First-principles data

Ba4GaSb4 in P4_2/nmc was studied in r²SCAN+rVV10, where its ⟨V_Bader⟩(Ba) equals 30.9 Å3, its ⟨V_Bader⟩(Ga) equals 18.7 Å3 and its ⟨V_Bader⟩(Sb) equals 52.9 Å3.
C7H10OS4Si in P-1 was studied in DFT-r2SCAN, where its band gap Eg neglecting spin-orbit coupling (r2SCAN) equals 2.97 eV.